{"compound": "hafnium germanate(100) surface", "space_group": "I-4m2, no. 119", "system": "7.7 Å thick film", "method": "PBEsol", "surface energy σ [J/m^2]": 0.97}
{"compound": "Al4 Ga4 In1 N10 Y1", "space_group": "Pm, no. 6", "method": "SevenNet-0 (machine-learned potential)", "bulk modulus K [GPa]": 198}
{"compound": "Bi1 Ir2 Nb1 S8", "system": "neutral vacant sulfur site (Va_S) (site 5 of 8) in a sheet, 36-atom simulation cell", "method": "PBE0", "calculated largest eigenvalue gap in the neighborhood of the Fermi level [eV]": 1.158, "calculated E_LUMO − E_HOMO [eV]": 1.158}
{"compound": "Al1 N4 Sc2 Y1", "space_group": "Cm, no. 8", "method": "PBEsol", "mean atomic volume [Å³/atom]": 11.4}
{"compound": "Al4 Cu1 Ru1(100) surface", "space_group": "I422, no. 97", "system": "12.0 Å thick film", "method": "PBE", "surface energy σ [J/m^2]": 1.58}
{"compound": "tungsten(IV) sulfide", "system": "sheet", "method": "PBE", "IP [eV]": 5.71}
{"compound": "Al2 As3 In1(11-20) surface", "space_group": "P3m1, no. 156", "system": "4.2 Å thick film", "method": "PBE", "surface energy σ [J/m^2]": 0.47}
{"compound": "Cd4ZnHgTe6", "space_group": "Pm", "method": "LDA", "remark": "doubtful: it includes the strain energy of another functional's geometry", "E_mix (ref. Cd2HgTe3 and Cd2ZnTe3, both Pm) [meV/atom]": 2.560}
{"compound": "Heusler LiPd2Ge", "system": "neutral vacant palladium site (Va_Pd), 32-atom simulation cell", "method": "PBEsol", "DOS within ~0.4 eV of E_F [states/eV per atom]": 0.403}
{"compound": "Nb1 O6 Pb2 Zr1", "space_group": "P4/m, no. 83", "method": "PBEsol", "crystallographic density D_x [g/cm³]": 8.553, "mean nearest-neighbour (NN) spacing [Å]": 2.153, "lattice constant a [Å]": 5.714, "lattice parameter c [Å]": 4.130, "average nearest-neighbor distance around Pb (CN = 8) [Å]": 2.754}
{"compound": "Pd5 Pt1 Si3(010) surface", "space_group": "Amm2, no. 38", "system": "5.6 Å thick film", "method": "PBEsol", "calculated VBM–CBM gap [eV]": 0.00}
{"compound": "ordered Ba0.5Sr0.5TiO3", "space_group": "Fm-3m, no. 225", "method": "r2SCAN", "remark": "doubtful: it includes the strain energy of another functional's geometry", "E_mix (ref. SrTiO3 and BaTiO3, both Pm-3m) [meV/atom]": 8.267}
{"compound": "ordered MoSe1.5Te0.5", "space_group": "Pmc21, no. 26", "system": "sheet, 2 monolayers", "method": "PBE+D3(BJ)", "cleavage energy E_cl [J/m^2]": 0.59}
{"compound": "C1 N3 Nb1 Ti3(010) surface", "space_group": "Cm, no. 8", "system": "4.5 Å thick film", "method": "PBEsol", "calculated VBM–CBM gap [eV]": 0.00}
{"compound": "In1 N7 Sc6", "space_group": "Immm, no. 71", "system": "neutral vacant scandium site (Va_Sc) (site 3 of 3), 28-atom cell, μ_i = μ_i(pure element)", "method": "PET-OMat-S (machine-learned potential)", "defect formation energy [eV]": 8.90}
{"compound": "ordered Zr0.75Ti0.25O2", "space_group": "I-42m, no. 121", "method": "PBE", "formation energy per atom [eV per atom]": -3.30}
{"compound": "ordered Sn0.5Ge0.5Bi2Te4", "space_group": "C2/m, no. 12", "method": "GLLB-SC", "calculated VBM–CBM gap [eV]": 0.81}
{"compound": "GeSe", "system": "C substituting for Ge in a sheet, under +0.75% of biaxial strain in its plane, 1 in 16", "method": "LDA", "ΔE_sub [eV]": 3.54}
{"compound": "ordered W0.5Mo0.5Te2", "space_group": "P-3m1, no. 164", "method": "rVV10", "lattice constant a [Å]": 3.598, "lattice parameter c [Å]": 28.48}
{"compound": "Cd12S10TeSe", "space_group": "P1", "method": "LDA", "calculated VBM–CBM gap [eV]": 0.53}
{"compound": "Ce1 O6 Th2", "space_group": "Immm, no. 71", "system": "neutral vacant cerium site (Va_Ce), 36-atom simulation cell", "method": "PBEsol", "average displacement of first-nearest-neighbor atoms away from the defect site [Å]": 0.165, "maximum host-atom displacement Δr_max [Å]": 0.183}
{"compound": "Al2 Ni1 Ta1", "space_group": "I-4m2, no. 119", "method": "PET-OMat-S (machine-learned potential)", "mean atomic volume [Å³/atom]": 14.7}
{"compound": "N3 Ti2 Zr1", "space_group": "P-3m1, no. 164", "system": "niobium substitutional on titanium (Nb_Ti), sublattice concentration 1/8", "method": "PBE", "ΔE_sub [eV]": 1.27}
{"compound": "Ge2Si", "space_group": "P3m1", "system": "neutral Ge vacancy (next to 1 Ge and 3 Si), 24-atom cell, Ge-rich", "method": "PBEsol", "remark": "doubtful: it includes the strain energy of another functional's geometry", "defect formation energy [eV]": 2.53}
{"compound": "ordered ThSe0.5S2.5", "space_group": "Pm, no. 6", "method": "r2SCAN+rVV10", "CBM effective mass [m0]": 0.56}
{"compound": "half-Heusler yttrium platinum antimonide(110) surface", "system": "9.2 Å thick film", "method": "r2SCAN", "surface energy σ [J/m^2]": 1.24}
{"compound": "C1 Si4 Sn1", "space_group": "P2/c, no. 13", "method": "PET-OMat-S (machine-learned potential)", "Voigt–Reuss–Hill shear modulus [GPa]": 55.78, "VRH Young's modulus [GPa]": 139.7, "ω_max(Γ) of the simulation cell [cm⁻¹]": 711.9, "E_mix (ref. SnSi2 and CSi2, both I41/amd) [meV/atom]": 92.53}
{"compound": "GST-124", "space_group": "R3m, no. 160", "system": "sheet, thickness 1 layer", "method": "LDA", "remark": "doubtful", "IP [eV]": 4.77}
{"compound": "ordered AlP0.8As0.2", "space_group": "I-4, no. 82", "method": "PET-OMAD-S+D3(BJ) (machine-learned potential)", "remark": "without LO-TO splitting", "highest Γ-point phonon frequency [cm⁻¹]": 442}
{"compound": "ordered W0.75Mo0.25N", "space_group": "Cm, no. 8", "method": "r2SCAN+rVV10", "DOS within ~0.4 eV of E_F [states/eV per atom]": 0.519}
{"compound": "Mo1 Ti1(010) surface", "space_group": "Cmmm, no. 65", "system": "6.9 Å thick film", "method": "LDA", "surface energy σ [J/m^2]": 2.61}
{"compound": "ordered In0.25Ga0.75As", "space_group": "P3m1, no. 156", "method": "PBE", "formation energy per atom [eV per atom]": -0.29}